When copper substituting for silicon (Cu_{Si}) in 4H-silicon carbide (4H, Si(h) site, neutral charge state, 3 unpaired electrons, defect concentration 1×10²⁰ cm⁻³, directionally averaged) is calculated with r²SCAN + T-matrix and Boltzmann transport (remark: this method missed its lab check; leaves out scattering by the defect's spin or reorientation), the phonon thermal conductivity degradation (T = 300 K) is 54 % and the defect contribution to the thermal resistivity at 300 K is 2.7 m K/kW. When silicon substituting for nitrogen (Si_{N}) in aluminum nitride (-1 charge state, 1 × 10²⁰ defects per cm³, excluding scattering by free carriers, isotropic average) is calculated with HSE06 (partly with r²SCAN force constants) + T-matrix and Boltzmann transport (remark: the same calculation in r2SCAN missed its lab check on dopants that give free carriers; the defect's scattering is probably a little low; the change in the bonds probably reaches beyond the atoms calculated), the phonon thermal conductivity degradation (T = 300 K) is 58 % and the defect contribution to the thermal resistivity at 300 K is 4.1 m K/kW. We ran PBEsol (partly with r²SCAN force constants) + T-matrix and Boltzmann transport on interstitial Mg in diamond cubic Si [Fd-3m] (charge +2, no free-carrier scattering, 1e20 defects/cm³) (remark: the same calculation in r2SCAN missed its lab check on dopants that give free carriers) and found that its phonon thermal conductivity degradation (T = 300 K) is 27 % and its defect contribution to the thermal resistivity at 300 K is 2.8 m K/kW. We ran PBEsol (partly with r²SCAN force constants) + T-matrix and Boltzmann transport on a substitutional arsenic dopant (As_{Ge}) in germanium (N_defect = 1e20 cm^-3, charge state +1, free-carrier scattering omitted) (remark: the same calculation in r2SCAN missed its lab check on dopants that give free carriers; the host's gap nearly or wholly closes in this functional) and found that its phonon thermal conductivity degradation (T = 300 K) is 3.8 % and its defect contribution to the thermal resistivity at 300 K is 0.80 m K/kW. When H on As's site in cubic BAs [F-43m] (charge -1, 1 unpaired electron, H relaxed off the site, no free-carrier scattering, 1e20 defects/cm³) is calculated with HSE06 (partly with r²SCAN force constants) + T-matrix and Boltzmann transport (remark: the same calculation in r2SCAN missed its lab check on dopants that give free carriers; leaves out scattering by the defect's spin or reorientation), the phonon thermal conductivity degradation (T = 300 K) is 93 % and the defect contribution to the thermal resistivity at 300 K is 8.6 m K/kW. We ran HSE06 (partly with r²SCAN force constants) + T-matrix and Boltzmann transport on tungsten substituting for boron (W_{B}) in zinc blende boron phosphide [F-43m] (N_defect = 1e20 cm^-3, charge state -1, free-carrier scattering omitted) (remark: the same calculation in r2SCAN missed its lab check on dopants that give free carriers; from a small supercell, whose images affect the defect strongly) and found that its phonon thermal conductivity degradation (T = 300 K) is 78 % and its defect contribution to the thermal resistivity at 300 K is 6.6 m K/kW. We ran HSE06 (partly with r²SCAN force constants) + T-matrix and Boltzmann transport on a molybdenum interstitial (Mo_{i}) in gallium arsenide (electrically neutral, 1x10^20 defects/cc) (remark: the same calculation in r2SCAN missed its lab check; from a small supercell, whose images affect the defect strongly) and found that its phonon thermal conductivity degradation (T = 300 K) is 49 % and its defect contribution to the thermal resistivity at 300 K is 21 m K/kW. When a carbon interstitial (C_{i}) in corundum (aluminum oxide) (+4 charge state, 1 × 10²⁰ defects per cm³, excluding scattering by free carriers, isotropic average) is calculated with r²SCAN + T-matrix and Boltzmann transport (remark: this method missed its lab check on dopants that give free carriers; the defect's scattering is probably a little low), the phonon thermal conductivity degradation (T = 300 K) is 26 % and the defect contribution to the thermal resistivity at 300 K is 9.1 m K/kW. We ran r²SCAN + T-matrix and Boltzmann transport on niobium substituting for gallium (Nb_{Ga}) in indium gallium zinc oxide [R3m] (ordered host, defect charge +2, defect density 1E20/cm³, carrier scattering of phonons omitted, direction-averaged) (remark: this method missed its lab check on dopants that give free carriers; the defect's scattering is probably a little low; the real, disordered material conducts heat much less well; probably a little high, from the phonon mesh) and found that its phonon thermal conductivity degradation (T = 300 K) is 11 % and its defect contribution to the thermal resistivity at 300 K is 4.9 m K/kW. When tin substituting for phosphorus (Sn_{P}) in B3 aluminum phosphide (N_defect = 1e20 cm^-3, charge state -1, free-carrier scattering omitted) is calculated with HSE06 (partly with r²SCAN force constants) + T-matrix and Boltzmann transport (remark: the same calculation in r2SCAN missed its lab check on dopants that give free carriers; the defect's scattering is probably a little low), the phonon thermal conductivity degradation (T = 300 K) is 60 % and the defect contribution to the thermal resistivity at 300 K is 14 m K/kW. When barium substituting for magnesium (Ba_{Mg}) in magnesium oxide (electrically neutral, 1x10^20 defects/cc) is calculated with r²SCAN + T-matrix and Boltzmann transport (remark: this method missed its lab check), the phonon thermal conductivity degradation (T = 300 K) is 37 % and the defect contribution to the thermal resistivity at 300 K is 11 m K/kW. When a substitutional cerium dopant (Ce_{C}) in diamond (carbon) (electrically neutral, 1x10^20 defects/cc) is calculated with r²SCAN + T-matrix and Boltzmann transport (remark: this method missed its lab check), the phonon thermal conductivity degradation (T = 300 K) is 84 % and the defect contribution to the thermal resistivity at 300 K is 2.2 m K/kW. We ran r²SCAN + T-matrix and Boltzmann transport on tin substituting for silicon (Sn_{Si}) in β-silicon nitride [P63/m] (defect charge -2, off-center Sn resembling an interstitial next to a vacancy, scattering by free carriers excluded, 1e20 defects per cm³, mean over crystal directions) (remark: this method missed its lab check on dopants that give free carriers; the defect's scattering is probably a little low; this method makes the pure crystal's conductivity far too high; a defect's relative effect may be much too large) and found that its phonon thermal conductivity degradation (T = 300 K) is 69 %. We ran HSE06 (partly with r²SCAN force constants) + T-matrix and Boltzmann transport on lead substituting for gallium (Pb_{Ga}) in gallium nitride (+1 charge state, 1 × 10²⁰ defects per cm³, excluding scattering by free carriers, isotropic average) (remark: the same calculation in r2SCAN missed its lab check on dopants that give free carriers; the defect's scattering is probably a little low; from a small supercell, whose images affect the defect strongly) and found that its phonon thermal conductivity degradation (T = 300 K) is 58 % and its defect contribution to the thermal resistivity at 300 K is 5.8 m K/kW. When a silicon interstitial (Si_{i}) in indium phosphide (N_defect = 1e20 cm^-3, charge state +2, free-carrier scattering omitted) is calculated with PBEsol (partly with r²SCAN force constants) + T-matrix and Boltzmann transport (remark: the same calculation in r2SCAN missed its lab check on dopants that give free carriers; the defect's scattering is probably a little low), the phonon thermal conductivity degradation (T = 300 K) is 57 % and the defect contribution to the thermal resistivity at 300 K is 26 m K/kW. When a boron interstitial (B_{i}) in bixbyite indium(III) oxide [Ia-3] (N_defect = 1e20 cm^-3, charge state +3, free-carrier scattering omitted) is calculated with r²SCAN + T-matrix and Boltzmann transport (remark: this method missed its lab check on dopants that give free carriers; the defect's scattering is probably a little low), the phonon thermal conductivity degradation (T = 300 K) is 27 % and the defect contribution to the thermal resistivity at 300 K is 28 m K/kW. When Sb on B's site in BN [F-43m] (charge +1, 1 unpaired electron, no free-carrier scattering, 1e20 defects/cm³) is calculated with HSE06 (partly with r²SCAN force constants) + T-matrix and Boltzmann transport (remark: the same calculation in r2SCAN missed its lab check on dopants that give free carriers; the defect's scattering is probably a little low; leaves out scattering by the defect's spin or reorientation; from a small supercell, whose images affect the defect strongly), the phonon thermal conductivity degradation (T = 300 K) is 69 % and the defect contribution to the thermal resistivity at 300 K is 2.4 m K/kW. When nickel substituting for gallium (Ni_{Ga}) in monoclinic gallium(III) oxide (octahedral Ga site, charge -1, 2 unpaired electrons, no free-carrier scattering, 1e20 defects/cm³, averaged over directions) is calculated with r²SCAN + T-matrix and Boltzmann transport (remark: this method missed its lab check on dopants that give free carriers; the defect's scattering is probably a little low; leaves out scattering by the defect's spin or reorientation; probably a little high, from the phonon mesh), the phonon thermal conductivity degradation (T = 300 K) is 3.0 % and the defect contribution to the thermal resistivity at 300 K is 1.6 m K/kW. We ran r²SCAN + T-matrix and Boltzmann transport on indium substituting for aluminum (In_{Al}) in aluminum arsenide (electrically neutral, 1x10^20 defects/cc) (remark: this method missed its lab check) and found that its phonon thermal conductivity degradation (T = 300 K) is 61 % and its defect contribution to the thermal resistivity at 300 K is 15 m K/kW.